{"compound": "rhombohedral hexalithium uranate (Li6UO6)", "space_group": "R-3m, no. 166", "system": "ε_biax = +3% in the (0001) plane, all other strains zero", "method": "DFT-HSE06", "calculated band gap Eg [eV]": 4.0}
{"compound": "rhombohedral Ti3Ni4", "space_group": "R-3, no. 148", "method": "MS0", "calculated band gap Eg [eV]": 0.0}